(110)-oriented LaPt12 surface in I4/mmm | DFT (r2SCAN) | surface energy: 1.56 J/m2
(001)-oriented Cu7Al2O10 surface in P-1 | r²SCAN+U+rVV10 | surface energy: 1.08 J/m2
K8W3S7 in R-3, (0001) surface | DFT (r2SCAN) | surface energy: 0.15 J/m2
(021)-oriented KNa11BiNb3O16 surface in Cm | DFT (r2SCAN) | surface energy: 0.45 J/m2
(11-1)-oriented TlBi15O8F32 surface in P1 | r²SCAN+rVV10 | surface energy: 0.52 J/m2
(001)-oriented Sr16PdSn7O32 surface in P2/m | DFT (r2SCAN) | surface energy: 0.82 J/m2
(201)-oriented Li3B2N2 surface in Immm | r²SCAN+rVV10 | surface energy: 0.74 J/m2
(110)-oriented MgSc2Zr2N5 surface in I4/mmm | DFT-PBEsol | surface energy: 1.40 J/m2
Mg2Zr3N5 in C2/m, (201) surface | DFT (r2SCAN) | surface energy: 1.36 J/m2
Rh4HgZnTe2 in P4mm, (001) surface | DFT (r2SCAN) | surface energy: 0.06 J/m2
(11-1)-oriented Rb5Ce2GdS8 surface in C2/m | r²SCAN+rVV10 (remark: perhaps lowered by a distortion) | surface energy: 0.55 J/m2
(10-11)-oriented FeAl2Si surface in P6_3/mmc, ISPIN = 1 | DFT (r2SCAN) | surface energy: 1.50 J/m2
(10-1)-oriented NaPt8 surface in C2/m | DFT (r2SCAN) | surface energy: 1.51 J/m2
(100)-oriented Sn5O6 surface in P2_1 | DFT (r2SCAN) | surface energy: 0.06 J/m2
(112)-oriented GaAl3O6 surface in Pna2_1 | DFT (r2SCAN) | surface energy: 1.74 J/m2
(111)-oriented D03 TaW3 surface | r²SCAN+rVV10 | surface energy: 4.19 J/m2